Task: estimate the PBE result for the (11-20) surface of ScInN2 (R-3m) (8.2 Å film).
Answer: surface energy 2.0 J/m2

Task: estimate the PBEsol result for the (110) surface of B2 HfCo (Pm-3m) (13.2 Å film) (remark: not the ground state).
Answer: surface energy 1.9 J/m2

Q: What does PBE give for the (110) surface of NbTe4 (P4/mcc) (9.4 Å film)?
A: The surface energy is 0.1 J/m2.

Q: What does PBE give for the (10-11) surface of ε-Fe (7.5 Å film) (remark: doubtful)?
A: The surface energy is 3.3 J/m2.
Measurements on Fe (Im-3m) find a mean surface energy of 2 J/m² (rounded value).

Task: estimate the LDA result for the (001) surface of TiAl (C2/m) (13.0 Å film) (remark: doubtful: it includes the strain energy of another functional's geometry).
Answer: surface energy 2.5 J/m2

Task: estimate the PBEsol result for the (11-20) surface of MgZnO2 (R-3m) (9.0 Å film).
Answer: surface energy 1.9 J/m2

Task: estimate the LDA result for the (11-20) surface of AlCu (R-3m) (9.7 Å film) (remark: doubtful: it includes the strain energy of another functional's geometry).
Answer: surface energy 1.5 J/m2

Task: estimate the PBE+D3 result for the (11-20) surface of trigonal HgCdTe<sub>2</sub> (#156) (11.5 Å film).
Answer: surface energy 0.3 J/m2

Q: What does PBE give for the (110) surface of tetragonal HgMgS<sub>2</sub> (#123) (10.9 Å film)?
A: The surface energy is 0.2 J/m2.

Q: What does r²SCAN give for the (0001) surface of trigonal Te (#154) (17.9 Å film)?
A: The surface energy is 0.5 J/m2.

Task: estimate the r²SCAN result for the (001) surface of tetragonal Rb<sub>5</sub>H<sub>4</sub>Cl (#139) (6.2 Å film) (remark: doubtful: it includes the strain energy of another functional's geometry).
Answer: surface energy 0.1 J/m2

Q: What does MACE-MPA-0 (machine-learned potential) give for the (001) surface of monoclinic Al<sub>2</sub>Ga (#15) (11.5 Å film)?
A: The surface energy is 0.6 J/m2.

Q: What does MACE-MPA-0 (machine-learned potential) give for the (100) surface of monoclinic AlScN<sub>2</sub> (#12) (19.7 Å film)?
A: The surface energy is 1.1 J/m2.

Task: estimate the PBEsol result for the (001) surface of PtAs2 (C2/m) (11.0 Å film).
Answer: surface energy 0.8 J/m2

Q: What does PBE give for the (100) surface of LaPd2Ge2 (I4/mmm) (4.4 Å film)?
A: The surface energy is 1.1 J/m2.

Task: estimate the MACE-MPA-0 (machine-learned potential) result for the (111) surface of L12 Ga<sub>3</sub>Lu (9.6 Å film).
Answer: surface energy 0.9 J/m2